Calculated properties

formula  space group  case  method  density [g/cm3]  average nearest-neighbour interatomic distance [Å]  shortest bond length from Rb to its first coordination sphere [Å]  maximum first-shell bond length around rubidium [Å]  lattice strain perpendicular to the (110) planes [%]  experiment
RbCl  Pm-3m  +2.4% biaxial strain in the (110) plane  GGA-PBEsol  3.318  3.355  3.355  3.448  -1.768  unstrained RbCl (NaCl type, Fm-3m): density 2.76 g/cm³